Calculated properties

Crystal & Symmetry & Theory & Remark & net spin moment [Bohr magnetons per atom] \\
\hline
calcium cerium thorium nitride CaCe$_2$ThN$_4$ & Cmmm, orthorhombic & r²SCAN & the magnetic order is undecided & 0.2 \\
strontium nickel arsenide SrNiAs$_2$ & Cmcm, orthorhombic & r²SCAN+rVV10 & - & 0.0 \\
intermetallic Y$_4$Ni$_3$Rh & Pmm2, orthorhombic & r²SCAN & - & 0.0 \\
zinc indium oxide Zn$_4$In$_2$O$_7$ & P6$_3$/mmc, hexagonal & r²SCAN & - & 0.0 \\